Simulation summary

TaVCrC2 [R3m]
functional: PET-OMat-S (machine-learned potential)
average volume per atom: 10.8 Å^3/atom